We ran r2SCAN+D3(BJ) on sulfur-site selenium (Se_S) in hexagonal GaS (1 out of 16) and found that its cell length a is 3.587 Å, its average distance from the impurity site to the 3 nearest atoms is 2.425 Å and its atomic volume change ΔΩ/Ω_0 is 0.846 %.
We ran PBEsol on Bi2Sb2Se3Te3 (C2/m) and found that its minimum nearest-neighbour distance is 2.744 Å.
We ran PET-MAD-S 1.6 (machine-learned potential) on the (100) face of NbAs2 (C2/m, monoclinic) (16.4 Å slab) and found that its specific surface energy is 1.49 J m-2.
When phosphorus-site antimony (Sb_P) in LiPF6 (R-3, rhombohedral) (1 out of 4) is calculated with HSE06@PBE, the computed largest energy gap near the Fermi level is 7.995 eV and the computed energy gap between occupied and unoccupied states is 7.995 eV.
When B8P3N5 (Cm, monoclinic) is calculated with GFN1-xTB (tight binding), the hole effective mass (harmonic mean over directions) is 0.523 mₑ, the arithmetic mean of the Voigt and Reuss shear moduli is 211.2 GPa, the Young's modulus E in the Hill approximation is 497.8 GPa, the highest zone-center phonon frequency of the computed cell is 991.9 cm⁻¹, the mixing energy relative to BN and BP in the P63mc structure is 414.3 meV atom⁻¹ and the ν (Hill average) is 0.178.
We ran PBEsol on nickel-site copper (Cu_Ni) (next to 4 Co, 4 Ni and 4 Pt) in Ni4Co3Pt (P4/mmm, tetragonal) (dopant: Cu, 25%) and found that its cell length a is 2.530 Å, its unit-cell edge length c is 14.05 Å, its average distance from the impurity site to the 12 nearest atoms is 2.571 Å and its atomic volume change ΔΩ/Ω_0 is 1.120 %.
When the (10-10) surface of hcp Cu (P63/mmc) (8.7 Å film) is calculated with WC (remark: doubtful: it includes the strain energy of another functional's geometry), the specific surface energy is 1.68 J m-2. Experiment gives Cu (Fm-3m) a mean surface energy of 1.67 J/m² (near melting point).
When the (11-20) face of CdHfO3 (R3c, rhombohedral) (5.5 Å slab) is calculated with PBE, the CBM depth below vacuum is 3.81 eV.
When the (010) face of SnSi5 (Imm2, orthorhombic) (H-terminated 5.9 Å slab) is calculated with r2SCAN, the γ (relative to bulk and molecular H2) is 0.143 J m-2.
We ran r2SCAN+D3(BJ) on HfSSe (C2/m, monoclinic) and found that its volume is 23.8 A^3/atom.
When FePTe3 (R-3, rhombohedral) is calculated with rev-vdW-DF2, the volume is 23.2 A^3/atom.
We ran vdW-DF-cx on Li4SrN2 (I4_1/amd, tetragonal) and found that its CBM effective mass is 0.27 mₑ.
We ran MACE-MPA-0 (machine-learned potential) on MgPtO2 (R-3m) and found that its incompressibility is 115 GPa.
We ran r2SCAN+D3(BJ) on selenium-site bromine (Br_Se) (next to 2 Nb and 1 W) in NbWS3Se (P1, triclinic) (1 out of 4) and found that its D(E) averaged from about 0.4 eV below to about 0.4 eV above E_F is 0.364 states/eV per atom.
When Sb substituting for Se (next to 3 W) in WTaSe2Te2 (P3m1) (1 in 8) is calculated with LDA (remark: doubtful: it includes the strain energy of another functional's geometry), the substitutional energy is 1.72 eV.
We ran PBEsol on PdAu (R-3m, rhombohedral) and found that its cell length a is 2.818 Å, its unit-cell edge length c is 13.74 Å, its density is 15.99 g/cm^3, its ⟨d_NN⟩ is 2.809 Å and its minimum nearest-neighbour distance is 2.809 Å.
We ran PBEsol on an atomically thin sheet of Sn2GeSi3P6 (remark: doubtful) and found that its CBM depth below vacuum is 4.26 eV.
We ran LDA on Fe2SSe (P4mm) (remark: doubtful: it includes the strain energy of another functional's geometry) and found that its E_form is -0.47 eV atom⁻¹.
When RuNiGe2 (Pmc21) is calculated with MACE-MPA-0 (machine-learned potential), the volume is 14.4 A^3/atom.
When WRu3 (P6_3/mmc, hexagonal) is calculated with PBEsol, the cell length a is 5.446 Å, the unit-cell edge length c is 4.325 Å, the density is 14.56 g/cm^3, the ⟨d_NN⟩ is 2.673 Å and the minimum nearest-neighbour distance is 2.672 Å.
When TiNbO4 (P-42_1m, tetragonal) is calculated with rSCAN, the D(E) averaged from about 0.4 eV below to about 0.4 eV above E_F is 0.515 states/eV per atom.
We ran PBE on the (11-20) face of La2SbBi (R-3m, rhombohedral) (9.2 Å slab) (remark: doubtful) and found that its WF is 3.40 eV.
We ran r2SCAN on carbon-site boron (B_C) in Si3C (P-4m2, tetragonal) (1 out of 8) (remark: doubtful) and found that its D(E) averaged from about 0.4 eV below to about 0.4 eV above E_F is 0.145 states/eV per atom.
We ran PBEsol on SnCSi4 (Cm, monoclinic) and found that its volume is 19.4 A^3/atom.
When neutral antisite gallium on the indium sublattice (Ga_In) in ordered In0.5Ga0.5P0.5As0.5 (R3m, rhombohedral) (28 atoms/cell) is calculated with PBE, the mean outward relaxation of the nearest neighbours around the defect is -0.137 Å and the maximum host-atom displacement is 0.144 Å.
When HfMoN2 (P-6m2, hexagonal) is calculated with PET-OMAD-S (machine-learned potential), the arithmetic mean of the Voigt and Reuss shear moduli is 125.2 GPa, the Young's modulus E in the Hill approximation is 327.5 GPa, the stiffness matrix element C11 is 439.1 GPa, the stiffness matrix element C12 is 194.9 GPa, the stiffness matrix element C13 is 209.4 GPa and the stiffness matrix element C33 is 459.2 GPa.
We ran BLYP on Ti3TaNbRu5 (Pm, monoclinic) and found that its E_form is -0.60 eV atom⁻¹.
When SnSi11 (C2, monoclinic) is calculated with HSE06@PBE, the computed band gap is 1.04 eV.
When the (110) surface of PtHgSn (F-43m) (11.3 Å film) is calculated with PET-OMat-S (machine-learned potential), the specific surface energy is 0.61 J m-2.
We ran PBE+D3(BJ) on an atomically thin sheet of Hf3S5Se (Cm, monoclinic) (2-layer slab) and found that its ⟨d_NN⟩ is 2.551 Å, its thickness d from the bottommost to the topmost atom is 8.971 Å and its average interlayer spacing is 5.867 Å.
We ran PBE on the neutral magnesium vacancy (V_Mg) in MgPbC2N4 (C2/m, monoclinic) (32 atoms/cell) and found that its mean outward relaxation of the nearest neighbours around the defect is 0.309 Å and its maximum host-atom displacement is 0.337 Å.
We ran PBEsol on HfThSi2O8 (I-4m2, tetragonal) and found that its volume is 12.0 A^3/atom.